Simulation summary

Formula; Space group; System; Functional; V/N [A^3/atom]
TiSi₂C₂Sn; #156; at 8 GPa; GGA-PBEsol; 13.4
WIrO₄ (tungsten iridium oxide); #187; -; PBE+D3(BJ); 11.9